Formula; System; Method; Remark; Result
Si replacing Co at the Σ3 (112)[1-10] symmetrical tilt grain boundary in C1 CoSi2; substituting on the most open Co site, one antisite atom per 1.04 nm²; r2SCAN meta-GGA; not checked against measurements; segregation energy E_seg (zero: solute substituting in bulk CoSi2, negative: bound) 0.37 eV
Si substituting for Co at the coincidence interface of Si-terminated CoSi2(111) with Ta-terminated WC-type TaN(0001); one antisite atom per 0.86 nm², 7:12 coincidence of surface cells, 10.9° rotation, TaN strained by -2.2% and -2.2%; DFT (PBEsol); "not checked against measurements; an idealized interface, with no sites tried inside the TaN"; E_seg at the most stable segregation site, relative to a substitutional site in bulk CoSi2 (negative if bound) -0.54 eV